DFT results

Compound & Space group & Method & Remark & Formation energy per atom [eV/atom] \\
\hline
PdPbBr6 & R-3m & rev-vdW-DF2 & - & -0.69 \\
Tl₃VO₄ (thallium(I) orthovanadate) & Imm2, no. 44 & PBEsol & - & -1.55 \\
Cr₃Ge & Fm3̄m, no. 225 & vdW-DF-cx & doubtful: it includes the strain energy of another functional's geometry & 0.05 \\
Ag12In3Sn & Im-3m & PBEsol & - & -0.05 \\
Ga₅AlP₃As₃ & P3m1, no. 156 & PBEsol & - & -0.38 \\
Hg₅Zn₂Se₃Te₄ & R3m, no. 160 & LDA & doubtful: it includes the strain energy of another functional's geometry & -0.19 \\
HfSiC2 & P63mc & SCAN & - & -0.19 \\
NbBAsO & P4/nmm, no. 129 & r2SCAN & - & -0.30 \\
Hf₆CrSn₂ & P6̄2m, no. 189 & r2SCAN & - & -0.23 \\
TaPtS₂Se₂ & Cm, no. 8 & HSE06+D3(BJ) & doubtful: it includes the strain energy of another functional's geometry & -0.67 \\
Hf₃GaN₂ & Immm, no. 71 & HSE06 & doubtful: it includes the strain energy of another functional's geometry & -1.08 \\
InGeTe₂ & Imma, no. 74 & PET-MAD-S 1.6 (machine-learned potential) & - & -0.20 \\
Ag4CuAuBi2Te8 & I-4m2 & PBEsol & - & 0.03 \\
Ba₃Ca₃CdAu₄ & Cm, no. 8 & WC & doubtful: it includes the strain energy of another functional's geometry & -0.60 \\
W₂Ir₃Zn & P4/mmm, no. 123 & LDA & - & -0.31 \\
Ti₂CoRuSi₂ & R3m, no. 160 & SevenNet-0 (machine-learned potential) & doubtful: it relaxed to a cell whose proportions differ from the given one's by over 8% & -0.62 \\